First-principles data

When BaMnPBi [I4/mmm] (-4.5% uniaxial strain along [001]) is calculated with PBE (remark: not the ground state), the a is 4.441 Å, the c-axis lattice parameter is 22.06 Å, the theoretical density is 6.599 g/cm3, the mean nearest-neighbor separation is 2.875 Å, the shortest center-to-vertex distance in the P coordination polyhedron is 2.448 Å and the longest P–neighbour distance in the first coordination sphere is 2.448 Å.

When Ge3Si3N8 [R3] (+0.75% uniaxial strain along [0001]) is calculated with PBE, the a is 9.426 Å, the c-axis lattice parameter is 5.840 Å, the theoretical density is 4.592 g/cm3, the mean nearest-neighbor separation is 1.776 Å, the shortest center-to-vertex distance in the Si coordination polyhedron is 1.745 Å and the longest Si–neighbour distance in the first coordination sphere is 1.799 Å.

When PtMoTi2 [Fm-3m] is calculated with PBEsol, the a is 6.213 Å, the theoretical density is 10.71 g/cm3 and the mean nearest-neighbor separation is 2.690 Å.

We ran PBEsol on Al6CuAuHf4 [C2/m] (+1% biaxial strain in the (001) plane) and found that its a is 8.975 Å, its lattice parameter b is 5.306 Å, its c-axis lattice parameter is 9.061 Å, its theoretical density is 9.332 g/cm3, its mean nearest-neighbor separation is 2.717 Å and its shortest center-to-vertex distance in the Al coordination polyhedron is 2.505 Å.

Experiment gives unstrained CdLi2SiS4 (orthorhombic, Pmn21) a density of 2.88 g/cm³ (X-ray density). We ran PBE on CdLi2SiS4 [I-4] (-1% uniaxial strain along [001]) and found that its a is 5.674 Å, its c-axis lattice parameter is 10.55 Å, its theoretical density is 2.764 g/cm3, its mean nearest-neighbor separation is 2.280 Å, its shortest center-to-vertex distance in the S coordination polyhedron is 2.149 Å and its longest S–neighbour distance in the first coordination sphere is 2.549 Å.

When Ga5InCr2Hf3 [Pmmn] is calculated with PBE, the a is 5.397 Å, the lattice parameter b is 8.981 Å and the c-axis lattice parameter is 7.698 Å.

When Hg7SeSTe5 [Cm] (+1.5% biaxial strain in the (001) plane) is calculated with LDA, the a is 19.63 Å, the lattice parameter b is 4.543 Å, the c-axis lattice parameter is 10.84 Å, the theoretical density is 8.010 g/cm3, the mean nearest-neighbor separation is 2.698 Å and the shortest center-to-vertex distance in the Te coordination polyhedron is 2.779 Å.

We ran PBE+U on CoCsSi3O8 [C2] and found that its a is 9.312 Å, its lattice parameter b is 13.59 Å, its c-axis lattice parameter is 7.346 Å and its ∠(a, c) of the conventional cell is 115.9 degrees.

When SnBi2MgO6 [Cm] (at 7.5 GPa) is calculated with PBE, the a is 5.821 Å, the lattice parameter b is 5.685 Å, the c-axis lattice parameter is 8.042 Å, the theoretical density is 8.200 g/cm3, the mean nearest-neighbor separation is 2.021 Å and the shortest center-to-vertex distance in the Bi coordination polyhedron is 2.158 Å.

We ran r2SCAN+D3(BJ) on W2SSe2Te [P3m1] (P3m1 order with 0% unlike pairs) and found that its a is 3.321 Å, its c-axis lattice parameter is 13.15 Å, its theoretical density is 9.056 g/cm3 and its mean nearest-neighbor separation is 2.526 Å.

We ran r2SCAN on Hf7CN6 [R-3m] (-2% biaxial strain in the (0001) plane) and found that its a is 3.139 Å, its c-axis lattice parameter is 55.82 Å, its theoretical density is 14.07 g/cm3, its mean nearest-neighbor separation is 2.239 Å, its shortest center-to-vertex distance in the Hf coordination polyhedron is 2.234 Å and its longest Hf–neighbour distance in the first coordination sphere is 2.286 Å.

When NiSbTe4 [P2/m] (+0.8% uniaxial strain along [100]) is calculated with PBE+D3(BJ), the a is 5.301 Å, the lattice parameter b is 3.987 Å, the c-axis lattice parameter is 7.377 Å, the theoretical density is 7.366 g/cm3, the mean nearest-neighbor separation is 2.698 Å and the shortest center-to-vertex distance in the Ni coordination polyhedron is 2.627 Å.